First-principles data

Ga2LiAsSe2 (space group I-4m2, tetragonal) by HSE06 -> calculated minimum direct band gap 1.76 eV, ρ 4.53 g cm⁻³, signed distance to the hull of all other phases (positive above) 16 meV/atom
CsCl-type ThTe by PBEsol -> phonon contribution to the resistivity at T = 300 K along the best-conducting axis, including spin-orbit effects 8.41 μΩ-cm, maximum-to-minimum directional resistivity ratio including the spin-orbit interaction 1, phonon contribution to the resistivity at 77 K (Ziman formula, spin-orbit effects included) 1.61 μΩ-cm, phonon-limited TCR at 300 K with SOC 0.35 % per K, Drude momentum relaxation time at T = 300 K including spin–orbit interaction 36.2 fs, plasma frequency (PBEsol+SOC) 4.01 eV